Simulation summary

According to r²SCAN+rVV10, LiBaLaBr6 in P-31c has a d_NN(Li–Br) of 2.76 Å, a d_NN(La–Br) of 2.94 Å and a d_NN(Ba–Br) of 3.21 Å. At the DFT-r2SCAN level, Mg6Ni2Rh in Immm shows a nearest-neighbour spacing d(Ni–Ni) of 2.27 Å, a d_NN(Mg–Ni) of 2.54 Å and a d_NN(Mg–Rh) of 2.70 Å. At the DFT-r2SCAN level, ScPt2Ga in Cmcm shows a d_NN(Pt–Ga) of 2.54 Å and a d_NN(Sc–Pt) of 2.84 Å. At the DFT-r2SCAN level, Zr2Cr4Co3C3 in C2/c shows a d_NN(Cr–C) of 1.96 Å, a d_NN(Zr–C) of 2.27 Å and a nearest-neighbour spacing d(Co–Co) of 2.54 Å. At the DFT-r2SCAN level, Ca2YZn in P4mm shows a d_NN(Y–Zn) of 3.02 Å, a d_NN(Ca–Zn) of 3.21 Å and a nearest-neighbour spacing d(Ca–Ca) of 3.66 Å. According to DFT-r2SCAN, ZrV2B4 in Immm has a nearest-neighbour spacing d(B–B) of 1.80 Å, a d_NN(V–B) of 2.27 Å and a d_NN(Zr–B) of 2.44 Å. According to r²SCAN+rVV10, Cs3LiU2S6 in C2/m has a d_NN(U–S) of 2.71 Å, a d_NN(Li–S) of 2.83 Å and a d_NN(Cs–S) of 3.41 Å. According to r²SCAN+rVV10, K2NaBiSb2 in Ibam has a d_NN(Bi–Sb) of 3.11 Å, a d_NN(Na–Sb) of 3.20 Å and a d_NN(K–Sb) of 3.57 Å. According to DFT-r2SCAN, LaRh4Cu in P-6m2 has a d_NN(Rh–Cu) of 2.59 Å, a nearest-neighbour spacing d(Rh–Rh) of 2.60 Å and a d_NN(La–Rh) of 3.05 Å. According to r²SCAN+U, Li2TlMnCl8 in P-1 has a d_NN(Mn–Cl) of 2.32 Å, a d_NN(Li–Cl) of 2.44 Å and a d_NN(Tl–Cl) of 2.51 Å. According to DFT-r2SCAN, Fe2Rh6Pt in C2/m has a d_NN(Fe–Rh) of 2.65 Å, a nearest-neighbour spacing d(Rh–Rh) of 2.66 Å and a d_NN(Rh–Pt) of 2.68 Å. At the DFT-r2SCAN level, Ba2CaAlSn2 in Ibam shows a d_NN(Al–Sn) of 2.95 Å, a d_NN(Ca–Sn) of 3.15 Å and a d_NN(Ba–Sn) of 3.48 Å. At the DFT-r2SCAN level, Nb3V4Sn2 in P-3m1 shows a nearest-neighbour spacing d(V–V) of 2.73 Å, a d_NN(Nb–V) of 2.74 Å and a d_NN(V–Sn) of 2.79 Å. At the DFT-r2SCAN level, Co2Pt in I4_1/amd shows a nearest-neighbour spacing d(Co–Co) of 2.51 Å and a d_NN(Co–Pt) of 2.56 Å. According to DFT-r2SCAN, LiNbO3-type PbZnO3 has a d_NN(Zn–O) of 2.02 Å and a d_NN(Pb–O) of 2.14 Å. At the DFT-r2SCAN level, Zr6PtSn in Pm-3 shows a nearest-neighbour spacing d(Zr–Zr) of 2.67 Å, a d_NN(Zr–Pt) of 3.07 Å and a d_NN(Zr–Sn) of 3.11 Å. At the DFT-r2SCAN level, Nb2VMo2 in R-3m shows a d_NN(Nb–Mo) of 2.71 Å and a d_NN(V–Mo) of 2.73 Å. At the DFT-r2SCAN level, Sm2Rh3Ge in R-3m shows a d_NN(Rh–Ge) of 2.56 Å and a d_NN(Sm–Rh) of 2.92 Å. At the r²SCAN+rVV10 level, C10H14N2NiO6 in P2_1 shows a d_NN(H–O) of 0.97 Å, a d_NN(N–H) of 1.03 Å, a d_NN(H–C) of 1.08 Å, a d_NN(C–O) of 1.24 Å, a d_NN(N–C) of 1.34 Å and a nearest-neighbour spacing d(C–C) of 1.38 Å. According to DFT-r2SCAN, MnSc2S4 in C2/m has a d_NN(Sc–S) of 2.52 Å and a d_NN(Mn–S) of 2.53 Å. At the r²SCAN+U level, RbSrUCl6 in P-31c shows a d_NN(U–Cl) of 2.78 Å, a d_NN(Sr–Cl) of 2.90 Å and a d_NN(Rb–Cl) of 3.33 Å. According to DFT-r2SCAN, Rb2LaF6 in P-62m has a d_NN(La–F) of 2.42 Å and a d_NN(Rb–F) of 2.77 Å. At the DFT-r2SCAN level, Nb2Pd9Te in P4/mmm shows a d_NN(Nb–Pd) of 2.67 Å, a nearest-neighbour spacing d(Pd–Pd) of 2.75 Å and a d_NN(Pd–Te) of 2.80 Å. At the DFT-r2SCAN level, Ti4GeC2S in P-6m2 shows a d_NN(Ti–C) of 2.13 Å, a d_NN(Ti–S) of 2.49 Å and a d_NN(Ti–Ge) of 2.75 Å.